Simulation summary

We ran PBEsol on Sr2FeI6 (Fm-3m, no. 225) (P = 6 GPa) and found that its calculated lowest direct bandgap is 0.403 eV.

We ran PBE+D3 on Hg2PCl (R3m) and found that its density of states within about 0.2 eV of the Fermi energy is 0.158 states/eV per atom and its mean Fermi velocity ⟨vF⟩ is 3.663 10⁵ m/s.